Within HSE06//r2SCAN+rVV10, GaN(10-10):NH2,H (one NH2 per top Ga, one H per top N) with 6.1 NH2 nm⁻² → Cl (0.99 nm² supercell) is found to have a modification-induced vacuum level shift, measured against the potential deep inside the slab of 2.38 eV.
the H-terminated Ge(111) surface, one H atop each top Ge atom, after Br substitution of 4.8 H nm⁻² (1.25 nm² supercell) was studied in HSE06//r2SCAN+rVV10 (remark: r2SCAN+rVV10 missed its lab check on level shifts), where its modification-induced vacuum level shift, measured against the potential deep inside the slab equals 1.17 eV.
Within rev-vdW-DF2//r2SCAN+rVV10, HF-covered Si(111)-(2×2) adatom–rest-atom reconstruction (3.9 HF per nm², starting from the bare surface) (1.53 nm² supercell) (remark: a rebuilt layer, which a real surface needn't reach; r2SCAN+rVV10 missed its lab check on level shifts) is found to have a modification-induced vacuum level shift, measured against the potential deep inside the slab of 0.55 eV.
Within rev-vdW-DF2//r2SCAN+rVV10, diamond(111), with one H on each top C atom, after adsorbing 2.3 H per nm² (0.88 nm² supercell) (remark: a rebuilt layer, which a real surface needn't reach; r2SCAN+rVV10 missed its lab check on level shifts) is found to have a modification-induced vacuum level shift, measured against the potential deep inside the slab of -0.09 eV.